Simulation summary

GeSb2Se4, two-dimensional crystal, uniaxially strained in-plane by -2%, normal to a shortest lattice vector
functional: HSEsol
computed minimum direct energy gap: 0.622 eV

hexagonal Mg2PBr [No. 187]
functional: SevenNet-0 (machine-learned potential)
enthalpy of formation: -0.79 eV/atom

Cd2Zn3Te5 [R3m]
functional: PBEsol
computed band gap: 0.76 eV
experimental value: Cd0.4Zn0.6Te (alloy, zincblende, F-43m): optical gap = 1.7 eV (film, direct, thermally evaporated, annealed at 400 C in Ar, UV-VIS-NIR spectroscopy)

hexagonal Co6ZrGe6 [No. 191]
functional: LDA
remark: doubtful: it includes the strain energy of another functional's geometry
enthalpy of formation: -0.42 eV/atom

cubic TaPb2BiO6 [No. 225]
functional: SevenNet-0 (machine-learned potential)
lowest ω_opt(Γ) (< 0 if imaginary): -198.0 1/cm

orthorhombic Zr2CaPbO6 [No. 65]
functional: PBEsol
directionally averaged hole effective mass (harmonic mean): 0.496 m0

rhombohedral GaInO3 [No. 148], [1-100] axis strained uniaxially by -1.6%
functional: PBEsol
remark: doubtful
directionally averaged hole effective mass (harmonic mean): 1.516 m0

rhombohedral Rh2Se3 [No. 167], at 1.5 GPa
functional: r²SCAN
computed band gap: 0.00 eV

rhombohedral ordered In0.25Ga0.5Al0.25Sb [No. 160]
functional: PBE
lattice parameter a: 4.475 Å
lattice parameter c: 43.83 Å
mass per unit volume: 5.034 g/cm3
mean nearest-neighbour (NN) spacing: 2.713 Å
minimum first-shell coordination distance d_min of Al: 2.702 Å
distance from aluminum to the furthest atom in its first coordination sphere: 2.723 Å

cubic TiSrO3 [No. 221], ε = -1.5% along [001], all other strain components zero
functional: AM05
ΔE vs. the undeformed cell: 2.994 meV per atom
σ_uniaxial (tensile > 0): -5.540 GPa

monoclinic ordered In0.8Al0.2N [No. 12], +2% biaxial strain parallel to (001), zero out-of-plane strain
functional: PBE+D3
remark: doubtful: the gap is so narrow that the bands may be inverted
effective mass of electrons: 0.08 m0

rhombohedral ordered Ge2.5Si0.5N4 [No. 166], [1-100] axis strained uniaxially by -3.6%
functional: r²SCAN
effective mass of electrons: 0.36 m0